Simulation summary

formula  symmetry  method  mean atomic volume [A^3/atom]
LaPdGeP  P4/nmm  r2SCAN+D3(BJ)-ATM  21.2